DFT results

Sr2Ca2As2S in I4/mmm by GGA-PBEsol → lowest q = 0 optical phonon frequency ν_opt (minus sign if imaginary) -31.40 1/cm
epsilon-TaN in #189, under biaxial strain of -0.8% in the (0001) plane by PET-OMat-S (machine-learned potential) → lowest q = 0 optical phonon frequency ν_opt (minus sign if imaginary) 156.4 1/cm
Sc2 Ti1 Zn6 in #191 by MACE-MPA-0 (machine-learned potential) → lowest q = 0 optical phonon frequency ν_opt (minus sign if imaginary) 91.74 1/cm
Co2 Ta3 W1 in #42, under biaxial strain of +1.5% in the (001) plane by MACE-MPA-0 (machine-learned potential) → lowest q = 0 optical phonon frequency ν_opt (minus sign if imaginary) 75.48 1/cm
Ag2 Au1 in #12, under biaxial strain of -1.5% in the (001) plane by CHGNet 0.3.0 (machine-learned potential) → lowest q = 0 optical phonon frequency ν_opt (minus sign if imaginary) 41.51 1/cm
Cd1 Cu2 S4 Si1 in #31 by HSE06 → lowest q = 0 optical phonon frequency ν_opt (minus sign if imaginary) 54.30 1/cm
C1 Ge5 Si2 in #35, under an applied pressure of 16 GPa by HSE06 → lowest q = 0 optical phonon frequency ν_opt (minus sign if imaginary) 72.55 1/cm
CuAgHgSnS4 in I-4, +2.25% biaxial strain in the (001) plane by GGA-PBEsol → lowest q = 0 optical phonon frequency ν_opt (minus sign if imaginary) 34.02 1/cm
Hf1 Se3 Te3 Zr2 in #156, under an applied pressure of 4.5 GPa by r²SCAN+D3(BJ) → lowest q = 0 optical phonon frequency ν_opt (minus sign if imaginary) 29.85 1/cm
ordered In₀.₂₅Al₀.₇₅P₀.₅Sb₀.₂₅As₀.₂₅ in #38, under an applied pressure of 3 GPa by PET-MAD-S 1.6 (machine-learned potential) → lowest q = 0 optical phonon frequency ν_opt (minus sign if imaginary) 34.60 1/cm
As1 Sc4 Se3 in #65, under biaxial strain of +1% in the (001) plane by PET-OMat-S (machine-learned potential) → lowest q = 0 optical phonon frequency ν_opt (minus sign if imaginary) 73.97 1/cm
Ag1 Br6 Ca2 Li1 in #146 by r²SCAN+D4 → lowest q = 0 optical phonon frequency ν_opt (minus sign if imaginary) 45.71 1/cm, mean clamped-ion dielectric constant 3.349, polarization-averaged long-wavelength refractive index 1.830, signed birefringence (nε − nω) -0.001
Bi1 Mg2 O6 Y1 in #146 by r²SCAN → lowest q = 0 optical phonon frequency ν_opt (minus sign if imaginary) 165.9 1/cm
Pb4CdTeSe4 in I4/m by r²SCAN → lowest q = 0 optical phonon frequency ν_opt (minus sign if imaginary) 27.69 1/cm
Ca1 Co2 O6 in #162, +0.75% strain applied along the [11-20] axis by GGA-PBEsol → lowest q = 0 optical phonon frequency ν_opt (minus sign if imaginary) 177.3 1/cm
Al3 As2 B2 P3 in #160, under biaxial strain of +0.75% in the (0001) plane by MACE-MPA-0 (machine-learned potential) → lowest q = 0 optical phonon frequency ν_opt (minus sign if imaginary) 65.14 1/cm
Cl8 Hf1 Th1 in #119, under biaxial strain of +1.5% in the (110) plane by r²SCAN+D3(BJ)-ATM → lowest q = 0 optical phonon frequency ν_opt (minus sign if imaginary) 32.24 1/cm, mean clamped-ion dielectric constant 3.823, polarization-averaged long-wavelength refractive index 1.955
B11 TiAg in P4/nmm by MACE-MPA-0 (machine-learned potential) → lowest q = 0 optical phonon frequency ν_opt (minus sign if imaginary) 85.09 1/cm
Cu1 In1 Mn2 Te4 in #121 by GGA-PBEsol → lowest q = 0 optical phonon frequency ν_opt (minus sign if imaginary) 46.27 1/cm
Cd3 Hg1 Te6 Zn2 in #156, under an applied pressure of 0.5 GPa by Stillinger-Weber (force field) → lowest q = 0 optical phonon frequency ν_opt (minus sign if imaginary) 22.88 1/cm
Cu2CdSiSe4 in Pmn21, +3% uniaxial strain along [010] by GGA-PBEsol → lowest q = 0 optical phonon frequency ν_opt (minus sign if imaginary) 39.55 1/cm
C2 Si1 V1 in #160 by PET-MAD-S 1.6 (machine-learned potential) → lowest q = 0 optical phonon frequency ν_opt (minus sign if imaginary) 206.3 1/cm
CaIrO3-type MgGeO₃, (010)-plane biaxial strain: +2%, cell clamped out of plane by GGA-PBEsol → lowest q = 0 optical phonon frequency ν_opt (minus sign if imaginary) 91.16 1/cm, mean clamped-ion dielectric constant 4.151, polarization-averaged long-wavelength refractive index 2.037 [expt.: unstrained MgGeO3 (phase not stated): refractive index = 1.759 (at 589 nm, greatest principal value)]
PtAg3 in Pm-3m, +3% uniaxial strain along [111], other dimensions held by EAM (force field) → lowest q = 0 optical phonon frequency ν_opt (minus sign if imaginary) 86.32 1/cm